When ordered NiSb0.25As0.75 (Cmcm, no. 63) is calculated with PBEsol, the formation enthalpy is -0.31 eV per atom.

When Pb2InGaTe5 (P21/c, no. 14) is calculated with r2SCAN+rVV10, the net spin moment is 0.00 μB/atom.

We ran HSE06 on Gd2UO6 (Immm, no. 71) and found that its computed bandgap is 3.04 eV.

We ran r2SCAN on TiAl3-type Pd3Tl (I4/mmm, no. 139) and found that its excess of occupied over unoccupied states in the immediate vicinity of EF is 16 % and its min(DOS just below EF, DOS just above EF) is 0.32 per eV per atom.

We ran r2SCAN+U on TiV2O4 (Imma) and found that its formation enthalpy is -2.65 eV per atom.

We ran r2SCAN+rVV10 on Th5Ir2H8O6 (I4/mmm) and found that its K0 is 167 GPa.

When Nb4SiC2 (Cmcm, no. 63) is calculated with r2SCAN, the density ρ is 7.37 g/cc, the energy relative to competing phases is 53 meV/atom, the crystal binding energy relative to isolated atoms is 7.18 eV per atom and the density of states at the Fermi level is 0.36 per eV per atom.

When CuIn3Te5 (P1) is calculated with r2SCAN+rVV10, the net spin moment is 0.00 μB/atom.

When fluorite CdF2 is calculated with r2SCAN, the net spin moment is 0.00 μB/atom.

When K3P (P63/mmc) is calculated with r2SCAN+rVV10, the net spin moment is 0.00 μB/atom.

We ran r2SCAN+rVV10 on GeSiS (P2221, no. 17) and found that its formation enthalpy is -0.28 eV per atom.

We ran r2SCAN on ScHfFe6 (P-6m2, no. 187) and found that its shear modulus G is 79 GPa and its Young's modulus E is 201 GPa.

When ZrV3O9 (Cc, no. 9) is calculated with r2SCAN+DMFT at 600 K, paramagnetic, the largest equal-time local moment along one axis in DMFT is 1.56 μ_B and the maximum persistent local magnetic moment along one axis in the paramagnetic state (DMFT) is 0.85 μ_B.

When Sc2HfN (C2/m) is calculated with r2SCAN, the formation enthalpy is -1.09 eV per atom.

We ran r2SCAN on YCoIn2 (P2/m, no. 10) and found that its formation enthalpy is -0.36 eV per atom.

When In3BiTe (P21/m) is calculated with r2SCAN+rVV10, the shear modulus G is 16 GPa and the Young's modulus E is 38 GPa.

We ran r2SCAN on Co2NiZnGa2(10-12) (P-3m1, no. 164) and found that its work function φ is 4.69 eV.

We ran HSE06 on CsKAuBi (Ama2, no. 40) and found that its computed direct band gap is 1.55 eV and its computed electronic band gap Eg with SOC included is 1.28 eV.

When GaO (Pnma) is calculated with r2SCAN+rVV10, the average volume per atom is 12.2 Å^3/atom.

When Mn3CTe (P-4m2, no. 115) is calculated with r2SCAN, the K0 is 70 GPa.

When Ti2B (I4/mcm, no. 140) (compare: mixture) is calculated with PBEsol, the volume V from the PBE functional revised for solids (PBEsol) is 12.30 Å^3/atom and the E_f (PBEsol) is -0.433 eV per atom.

We ran r2SCAN+U on Cu5FeSc4Al2O13 (P-6m2, no. 187) and found that its shear modulus G is 51 GPa and its Young's modulus E is 138 GPa.

When MnCr5N3 (Cm, no. 8) (double counting: following, bands: pbesol, kelvin: 600) is calculated with PBEsol+DMFT at 600 K, paramagnetic, the DMFT bandgap Eg in the PM phase is 0.0 eV, the mass enhancement m*/m from DFT+DMFT is 1.84, the Sommerfeld constant per formula unit calculated within DMFT is 40.3 mJ/(mol K²), the maximum persistent local magnetic moment along one axis in the paramagnetic state (DMFT) is 1.39 μ_B and the largest equal-time local moment along one axis in DMFT is 2.44 μ_B.

We ran r2SCAN+rVV10 on CoGa2Se3 (P21/m, no. 11) and found that its density ρ is 4.97 g/cc, its energy relative to competing phases is 135 meV/atom and its crystal binding energy relative to isolated atoms is 3.64 eV per atom.